orthorhombic francium lithium arsenide (FrLi<sub>2</sub>As) (space group Pmmn) by BLYP (remark: doubtful: the gap is so narrow that the bands may be inverted) → electron band mass 0.14 m0